DFT results

compound & system & method & remark & result \\
\hline
subsurface interstitial C under the Co/Si-terminated CoSi(100) surface & 1.3 C atoms/nm², most stable site 2.15 to 4.3 Å deep & rev-vdW-DF2 & - & maximum host-atom displacement Δr$_{max}$ 0.66 Å; strain energy in the host matrix 1.72 eV \\
HfCl$_4$ on hydroxylated SrO-terminated tetragonal SrTiO$_3$(001) with 3.3 μ2-OH (Sr–OH–Sr) and 3.3 lattice OH per nm² & non-dissociative adsorption, θ = 0.83 nm⁻² & rev-vdW-DF2//r2SCAN+rVV10 & not checked against measurements; the real surface's reconstruction is left out; the surface is metastable, as it has a lower form; a bond of the surface opens & adsorption energy, negative when adsorption is favourable -3.61 eV \\
regular As-As bond with added 2 H near the interface of Al2O3 on As-terminated In0.5Ga0.5As(001) & distance from interface 1 1.2 Å, within In$_{0.5}$Ga$_{0.5}$As, upper (001) face ending in As and adjoining Al$_2$O$_3$ & HSE & one site in one model; shallow levels aren't counted; includes a wider rearrangement of the stack & q(E$_F$ = E$_{VBM}$), In$_{0.5}$Ga$_{0.5}$As 2 e; most stable defect charge when the Fermi energy is at the bottom of the In$_{0.5}$Ga$_{0.5}$As conduction band 0.00 e \\
Mo(110)-(2×1)-O (θ = 1/2, 3-fold hollow sites) & C atom (bonded to O and 2 C, and to Mo of the surface) of intact adsorbed hexafluoroacetylacetone (enol), coverage 0.89 × 10¹⁴ cm⁻² & PBEsol ΔSCF on r2SCAN+rVV10 geometries & not checked against measurements; at best metastable, as a reacted form is lower & core-level C 1s binding-energy shift (relative to C bonded to O and 2 C in gaseous Hhfac, 1.31, 1.36 and 1.52 Å from its heavy neighbours, after adding the adsorbate-free surface's work function) -3.21 eV \\
wurtzite AlN with Li on 16.7% of the cation sites and Ta on 16.7% of the cation sites & stress-free, one quasi-random Al32Li8Ta8N48 cell, single domain & r2SCAN+rVV10 & not checked against measurements; functionals disagree widely & 33 component of the piezoelectric stress tensor e 3.46 C m⁻² \\
non-crystalline Ga$_2$O$_3$ & Ga atom (bonded to 5 O; 3.94 Å from the defect) at interstitial H (charge -1; as a hydroxyl; nearest metals Ga at 2.5 Å, Ga at 2.6 Å, Ga at 2.6 Å, Ga at 2.7 Å and Ga at 3.0 Å) & LAK on r2SCAN geometries & such values missed their lab check; a learned potential made the glass; metals trap two of the electrons, and in HSE06 such forms are almost never as stable as charge +1 & gallium-71 quadrupolar coupling C_Q 15.3 MHz \\
Σ3 (22-1)/(001)[1-10] asymmetric tilt grain boundary in fluorite NiSi2 & - & GGA-PBEsol & not checked against measurements & work of separation per unit area 2.67 J m-2 \\
non-crystalline InGaZnO$_4$ & O atom (bonded to 2 In and 2 Zn; 3.25 Å from the defect) at an O vacancy (charge 0; the missing O was bonded to 1 In, 1 Ga and 1 Zn; nearest metals Zn at 1.7 Å, Ga at 1.7 Å, In at 2.5 Å, Ga at 2.6 Å and In at 2.9 Å) & r²SCAN & not checked against measurements; a learned potential made the glass; includes a lasting rearrangement of the glass; with the core hole its sign may differ & ΔE$_B$(O 1s, initial state) with respect to the pristine-film O average 0.48 eV; initial-state ΔBE(O 1s) vs. the same atom without the defect -0.02 eV \\
neutral aqueous hydrolysis of Si(OH)$_3$–OSiH$_3$ (a cluster mimicking SiO$_2$) at the Si–O bond & 1 further explicit water, in pure water, associative path & r2SCAN-D4/SMD//B3LYP-D4 & this method missed its lab check; the change with temperature is unreliable & per-bond log10 TST rate (rate in s⁻¹) in water alone at T = 80 °C -3.4; per-bond log10 TST rate (rate in s⁻¹) in water alone at T = 160 °C -2.1 \\
cubic zinc-blende GaN with 16.7% of the cations substituted by Ca and 16.7% by Ti & unstressed, disorder represented by a single Ga$_{32}$Ca$_8$Ti$_8$N$_{48}$ quasirandom cell & r2SCAN+rVV10 & - & mean net Bader charge of Ga 1.62 e; mean net Bader charge of Ti 2.01 e; mean net Bader charge of Ca 1.45 e; mean net Bader charge of N -1.66 e \\
magnesia (MgO) & carbon replacing oxygen, charge -2, atom: O with 6 Mg at 2.02 to 2.19 Å, 3.1 Å from the defect & HSE06 ΔSCF on r2SCAN geometries & such values missed their lab check & ΔBE(O 1s) vs. defect-free bulk -1.14 eV \\
m-hafnium dioxide & copper interstitial, net spin moment: 1 μB for charge +2, 0 μB for charge +1 & HSE & - & transition level ε(+2/+1) measured from the VBM 2.44 eV; transition level ε(+2/+1) measured down from the CBM 3.28 eV \\